DFT results

Formula; Symmetry; System; Functional; Net moment [μB/atom]
CaCo₂O₆; P-31m; uniaxially strained by +1.5% along [11-20]; PBEsol; 0.44